Calculated properties

Q: What does DFT (LDA) give for alpha-quartz germanium dioxide (P3_121)?
A: The theoretical bandgap is 3.47 eV.
When it is measured, the band gap is 6.6 eV (hexagonal, quartz type).

Q: What does HSE06+D3(BJ) give for SeO2 (selenium dioxide) (P4_2/mbc)?
A: The theoretical bandgap is 5.02 eV.